Computed values

shirokshinite (K₀.₅Na₀.₅MgSi₂O₅F) (-4.5% axial strain in the [100] direction) was studied in PET-MAD-S 1.6 (machine-learned potential), where its ΔE vs. the undeformed cell equals 15.55 meV atom⁻¹ and its σ_uniaxial (tensile > 0) equals -9.004 GPa.

Within GFN1-xTB (tight binding), wurtzite InP [P63mc] (-0.8% uniaxial strain along [11-20]) is found to have a ΔE vs. the undeformed cell of 0.403 meV atom⁻¹ and a σ_uniaxial (tensile > 0) of -0.595 GPa.